Computed values

- MnFe3Al4 (No. 123): r²SCAN ε′(633 nm) 0.01, imaginary permittivity ε″ at 633 nm 19
- Ca6Tl5Sn (No. 65): r²SCAN ε′(633 nm) -11, imaginary permittivity ε″ at 633 nm 6.8
- CsRu2As2 (I4/mmm): r²SCAN ε′(633 nm) 11, imaginary permittivity ε″ at 633 nm 9.9
- La2CuZn3 (No. 69): r²SCAN ε′(633 nm) -10, imaginary permittivity ε″ at 633 nm 14
- FePd2Zn (No. 123): r²SCAN ε′(633 nm) -4.2, imaginary permittivity ε″ at 633 nm 17
- ScMg2Ag (No. 63): r²SCAN ε′(633 nm) -12, imaginary permittivity ε″ at 633 nm 14
- Y2InGa (P4/mmm): r²SCAN ε′(633 nm) 0.46, imaginary permittivity ε″ at 633 nm 21
- CsV2OS2 (No. 123): r²SCAN ε′(633 nm) 8.1, imaginary permittivity ε″ at 633 nm 0.73